[DD-RSH-CAM] sperrylite (PtAs2), germanium on the arsenic site (Ge_As): acceptor ionization energy (1−/0) = 0.00 eV, (1−/0) acceptor level below the conduction band = 0.37 eV
[r2SCAN meta-GGA] beta-PdH, (110)-oriented surface, PdH termination above PdH: displacement of surface palladium atoms away from the middle of the slab = -0.10 angstrom, displacement of surface hydrogen atoms away from the middle of the slab = -0.24 angstrom
[r2SCAN meta-GGA] Rh5Ga2As [Pbam], (100) surface, ending in Rh over Rh and Ga: direction-averaged surface stress (tensile positive) = 0.7 N/m
[r2SCAN+rVV10 with HSE06 band edges] AlGaCu2Te4 [I-4], hydrogen interstitial defect (H_i): (1−/1+) transition level above the valence band = 0.54 eV, (1−/1+) transition level below the conduction band = 1.05 eV
[r2SCAN+rVV10 with HSE06 band edges] Sr3As4 [Fdd2], C on As's site, site 16b at 0.09 0.5 0.0: luminescence band width at 300 K for capture of a hole by the defect with charge -1 = 0.33 eV
[r2SCAN+rVV10] ZnCd2MgTe4 [I-4], (102)-oriented surface, MgCd2ZnTe3 termination above Te, from the bulk band edges: E_vac − E_CBM = 3.9 eV
[r2SCAN with HSE06 band edges] YAM (Al2Y4O9), magnesium on the yttrium site (Mg_Y), site 4e at 0.41 0.63 0.06 (remark: further charges may be stable): number of unpaired electrons in the +1 charge state = 0.00, number of unpaired electrons in the 0 charge state = 1, number of unpaired electrons in the -1 charge state = 0.00
[r2SCAN+rVV10 with HSE06 band edges] SbSiTe3 [R-3], bromine on the tellurium site (Br_Te): number of unpaired electrons in the +1 charge state = 0.00, number of unpaired electrons in the 0 charge state = 1, number of unpaired electrons in the -1 charge state = 0.00